Calculated properties

HSE06 gives the point defect Mn_Si in β-N4Si3 (P63/m) (charge -2, spin 5/2, about Cs symmetry, nucleus: Si with 4 N at 1.65 to 1.76 Å, 3.04 Å from the atom with the most spin, mean of 2 alike) a net spin on the atom (in its Voronoi cell) of 0.014 electrons, a net s spin on the atom (in its PAW sphere) of 0.002 electrons, a net p spin on the atom (in its PAW sphere) of 0.004 electrons and a net d spin on the atom (in its PAW sphere) of 0.004 electrons. PBEsol on HSE06 geometries predicts that interstitial Ti in diamond cubic Si (Fd-3m) (charge +1, spin 3/2, about Td symmetry, nucleus: Si with 4 Si at 2.35 to 2.36 Å, 5.95 Å from the atom with the most spin, mean of 12 alike) has a net spin on the atom (in its Voronoi cell) of 0.008 electrons. HSE06 gives the point defect Mn_Hf in baddeleyite-type HfO2 (charge -2, spin 5/2, about C1 symmetry, nucleus: Mn with 7 O at 2.09 to 2.44 Å, part of the defect and with the most spin) a net spin on the atom (in its Voronoi cell) of 4.660 electrons, a net s spin on the atom (in its PAW sphere) of 0.018 electrons, a net p spin on the atom (in its PAW sphere) of 0.021 electrons and a net d spin on the atom (in its PAW sphere) of 4.544 electrons. HSE06 predicts that the point defect Fe_Si in 4H-CSi (4H polytype, charge -2, spin 2, on the hexagonal site of Si, about Cs symmetry, nucleus: Si with 4 C at 1.82 to 1.91 Å, 3.07 Å from the atom with the most spin, mean of 2 alike, the higher in isotropic coupling's size of 2 such) (remark: sensitive to the k-mesh) has a net spin on the atom (in its Voronoi cell) of 0.013 electrons, a net s spin on the atom (in its PAW sphere) of 0.002 electrons, a net p spin on the atom (in its PAW sphere) of 0.004 electrons and a net d spin on the atom (in its PAW sphere) of 0.002 electrons. HSE06 gives the V_Si–V_Ge complex in zincblende GeSi (F-43m) (an ordered alloy, charge -3, spin 1/2, about C1 symmetry, nucleus: Si with 4 Ge at 2.41 to 2.45 Å, 5.69 Å from the atom with the most spin) (remark: sensitive to the k-mesh) a net spin on the atom (in its Voronoi cell) of 0.047 electrons, a net s spin on the atom (in its PAW sphere) of 0.004 electrons, a net p spin on the atom (in its PAW sphere) of 0.015 electrons and a net d spin on the atom (in its PAW sphere) of 0.001 electrons. r²SCAN on HSE06 geometries predicts that the H_i–V_Si complex in α-quartz O2Si (P3221) (charge +1, spin 1, about C1 symmetry, nucleus: Si with 4 O at 1.61 to 1.70 Å, 3.7 Å from the atom with the most spin) has a net spin on the atom (in its Voronoi cell) of 0.000 electrons. PBEsol on HSE06 geometries predicts that the point defect H_i in HfZrO4 (hafnium zirconium oxide) (Pc) (polar orthorhombic phase, Hf and Zr in alternate (001) planes, charge 0, spin 1/2, about C1 symmetry, nucleus: Zr with 7 O at 2.10 to 2.29 Å and 1 H at 2.56 Å, with the most spin) (remark: this charge is never the stable one) has a net spin on the atom (in its Voronoi cell) of 0.275 electrons. HSE06 predicts that a vacancy of Si in HfSiO4 (I41/amd) (charge -2, spin 1, about C2 symmetry, nucleus: Hf with 8 O at 1.98 to 2.42 Å, 2.13 Å from the atom with the most spin, mean of 2 alike) (remark: this charge is never the stable one) has a net spin on the atom (in its Voronoi cell) of -0.006 electrons and a net d spin on the atom (in its PAW sphere) of -0.007 electrons.